r²SCAN gives MgHfO3 (space group R3c) (at 300 K) a phonon thermal conductivity (κ_ph) of 12 W m-1 K-1, a lattice thermal conductivity without isotope scattering of 12 W m-1 K-1, a lattice contribution to the thermal conductivity with 100 nm grains of 6.6 W m-1 K-1, a thermal diffusivity of the lattice of 4.3 mm²/s, a volumetric heat capacity at constant volume of 2.78 MJ/(m³ K) and a heat-capacity-weighted anharmonic linewidth (% of frequency) of 1.3.
r²SCAN predicts that tribarium tungstate (Ba3WO6) (space group P-1) has a lattice vibrational free energy at 50 K of 50 meV atom⁻¹, a lattice vibrational free energy at 100 K of 46 meV atom⁻¹, a lattice vibrational free energy at 200 K of 30 meV atom⁻¹, a lattice vibrational free energy at 298 K of 5 meV atom⁻¹, a lattice vibrational free energy at 600 K of -111 meV atom⁻¹ and a lattice vibrational free energy at 1000 K of -321 meV atom⁻¹.
r²SCAN predicts that Ca3GaAs3 (space group Pnma) has a mean Ca on-site force constant of 73 N/m, a mean Ga on-site force constant of 114 N/m and a mean As on-site force constant of 101 N/m.
r²SCAN+rVV10 and r²SCAN predicts that wurtzite magnesium selenide has a strongest infrared line wavenumber of 279 cm^-1, an absolute infrared intensity of the most intense band of 368 km/mol, a total intensity of the IR-active modes of 567 km/mol and a highest LO frequency of the IR-active modes of 347 cm^-1.
r²SCAN+rVV10 and HSE06 gives TlCu(CO3)(OH) (space group P63/m) an electronic part of the relative permittivity (ε_el) of 3.47, an ε_ion of 6.39, an index of refraction of 1.86, a birefringence of 0.101, a sub-bandgap reflectance of 0.091 and an electronic polarizability of 11.0 Å³ per formula unit.
r²SCAN+U+rVV10 predicts that Co(H3PO4)2(H2PO4)2 (space group P-1) has an atomic volume of 9.3 Å³/atom.
r²SCAN predicts that Ag3(SeO4)F (space group P-43m) has a maximum thickness-shear electromechanical coupling coefficient k² of 40.3 %, a thin-film piezo coefficient e31f (max.) of 0.99 C m⁻² and a maximum harvesting FOM (e_31,f)²/(ε_0ε_r) of 11.1 GPa.
r²SCAN+U gives α-manganese(III) oxyhydroxide a mean Mn on-site force constant of 330 N/m, a mean O on-site force constant of 282 N/m and a mean H on-site force constant of 201 N/m.
r²SCAN predicts that BaAuSeF (space group Cmme) has a nearest-neighbour Au–Se distance of 2.46 angstrom and a nearest-neighbour Ba–F distance of 2.67 angstrom.
r²SCAN+rVV10 predicts that CuZn2GaTe4 (space group I-42m) has an atomic volume of 27.5 Å³/atom.
r²SCAN predicts that CuWO3F2 (space group P21/m) (at 300 kelvin) has a median group velocity of heat-carrying phonons along the direction of lowest thermal conductivity of 1.5 km/s and a median τ_ph (heat carriers, lowest-κ direction) of 2.7 ps.
r²SCAN+rVV10 predicts that Rb2CaEuSb2 (space group P-4m2) (at 300 kelvin) has a median mean free path of heat carriers of 23 nm, a median v_g (heat carriers) of 1.5 km/s and a median lifetime of heat-carrying phonons of 14 ps.